Computed values

A beryllium-on-cadmium substitution in CdCN₂ [R3̄m, #166] (1 in 13) was studied in HSE06 hybrid DFT (remark: doubtful: it includes the strain energy of another functional's geometry), where its substitution energy equals -1.18 eV.
Within rVV10, a neutral strontium vacancy in Sr₂PtZn₃Ga₄ [P4̄m2, #115] (30-atom cell, from the pure elements) (remark: doubtful: it includes the strain energy of another functional's geometry) is found to have a formation energy of 2.79 eV.